Computed values

formula; case; theory; remark; lower limit of log_10[R_uptake(Ru(0001))/R_uptake(Ta₂O₅)] at 150 °C; lower limit of log_10[R_uptake(Ru(0001))/R_uptake(Ta₂O₅)] at 250 °C; lower limit of log_10[R_uptake(Ru(0001))/R_uptake(Ta₂O₅)] at 350 °C; upper bound on log10 of the uptake-rate ratio, Ru(0001) to Ta₂O₅, at 150 °C; upper bound on log10 of the uptake-rate ratio, Ru(0001) to Ta₂O₅, at 250 °C; upper bound on log10 of the uptake-rate ratio, Ru(0001) to Ta₂O₅, at 350 °C
bare Ru(0001) versus amorphous Ta2O5 with 4.7 OH per nm²; "initial uptake of tricarbonyl(trimethylenemethane)ruthenium after the inhibitor aniline (100 Pa; a layer with a one-molecule gap in each cell wherever it stays), precursor at 10 Pa"; transition-state theory on rev-vdW-DF2//r2SCAN+rVV10 (no better than guessing on published processes); "this method missed its lab check on sticking probabilities; first steps on ideal surfaces, not a film's selectivity; one patch of a glass that a learned potential made; the limits are for a further step that takes 1 s or no time; the slab has a lower form; this approach missed its lab check on selectivity; uptake on Ru(0001) may be too high; uptake on Ta2O5 may be too low"; 13.7; 12.1; 11.0; 15.8; 16.2; 16.5